GGA-PBEsol gives monoclinic HfTiO4 (space group P21/c, No. 14) a shortest distance from Ti to another atom of 1.938 Å.